First-principles data

Formula	Case	Method	Remark	Harmonic vibrational frequency [cm⁻¹]
α-cristobalite SiO₂(101) with a single-silanol density of 4.9 nm⁻²	band of the bend of OH bonded to Mo (one mode per cell) at the reacting site after the step O-MoCl4* + H2O + H2O → O-MoCl3(OH)* + HCl + H2O (earlier: MoCl5 binds at O-H and loses Cl as HCl), 1.6 nm² cell	DFT (PBEsol)	such values missed their lab check in r2SCAN+rVV10; the product may have lower forms	819